Calculated properties

According to GGA-PBEsol, LuCuOS (Cmme) has a compression modulus of 97 GPa. At the MACE-MPA-0 (machine-learned potential) level, Ca2AlIn3O8 (Pm) shows a compression modulus of 114 GPa. According to HSE, TiMoNi2Zn2 (P-3m1) has a compression modulus of 176 GPa. According to HISS+SOC, ordered Cs2Te0.5Se0.5 (P4/mmm) has a compression modulus of 12 GPa. At the MACE-MPA-0 (machine-learned potential) level, NbWMo2 (P4/mmm) shows a compression modulus of 299 GPa. At the PET-OMat-S (machine-learned potential) level, ordered In0.2Ga0.8As (I-4m2) shows a compression modulus of 56 GPa. According to SevenNet-0 (machine-learned potential), W6GeSi (Pm-3) has a compression modulus of 282 GPa. According to PET-OMAD-S (machine-learned potential), Sc2Ti2O7 (C2/m) has a compression modulus of 138 GPa. According to GGA-PBEsol, Li2Cd2PSb (R3m) has a compression modulus of 50 GPa. According to r²SCAN, Li3AlGa2O6 (C2/m) has a compression modulus of 146 GPa. According to GGA-PBEsol, IrIn2 (I4/mcm) has a compression modulus of 115 GPa. At the GGA-PBEsol level, Rb2Mg3SiAs4 (C222) shows a compression modulus of 25 GPa. At the PET-OMat-S+D3(BJ) (machine-learned potential) level, Li12SbAs3 (Pm-3m) shows a compression modulus of 43 GPa. According to GGA-PBEsol, K2Rb2SeSO6 (P3m1) has a compression modulus of 26 GPa. According to MACE-MPA-0 (machine-learned potential), BeOsSn (I4mm) has a compression modulus of 221 GPa. According to HSE, Ca2MgIn3Zn4 (C222) has a compression modulus of 48 GPa. According to rVV10, Ca2PbBr6 (C2/m) has a compression modulus of 18 GPa. At the PET-OMat-S (machine-learned potential) level, Cu2NiGeS4 (I-4) shows a compression modulus of 76 GPa. At the GGA-PBEsol level, CaPtAl (P-62m) shows a compression modulus of 93 GPa. At the HSE06+D3(BJ) level, V2CP2 (C2/m) shows a compression modulus of 241 GPa. According to GGA-PBEsol, HfNiAl5 (P4/mmm) has a compression modulus of 116 GPa. According to GGA-PBEsol, Na5LiTePo2 (Imm2) has a compression modulus of 19 GPa. According to GGA-PBEsol, CdHgZn4Se2Te4 (C2) has a compression modulus of 51 GPa. According to r²SCAN, MoAsP (C2/m) has a compression modulus of 161 GPa. According to PET-MAD-S 1.6 (machine-learned potential), HgGa4P4Te (R3m) has a compression modulus of 69 GPa. At the PET-MAD-S 1.6+D3(BJ) (machine-learned potential) level, CaMgSi (F-43m) shows a compression modulus of 50 GPa. According to SevenNet-0 (machine-learned potential), TiNb2RuN4 (P-3m1) has a compression modulus of 266 GPa. At the PET-OMAD-S (machine-learned potential) level, A15 Nb3Sb (8 GPa) shows a compression modulus of 201 GPa. At the HSE level, GaAl2BSb4 (Pm) shows a compression modulus of 63 GPa. At the GGA-PBEsol level, Hf4N2AsTe (P-6m2) shows a compression modulus of 175 GPa. According to GGA-PBEsol, Ba4As5P7 (P1) has a compression modulus of 39 GPa. At the HSE level, La2W4PbSiGe2C2 (I4mm) shows a compression modulus of 170 GPa.